According to rigid-ion Morse (force field), Sc2SiGeO7 [Cm, #8] has a volume per atom of 12.1 Å³ per atom.

At the DFT-r2SCAN level, IrAgZn4Si2 [P-6m2] shows a volume per atom of 15.3 Å³ per atom.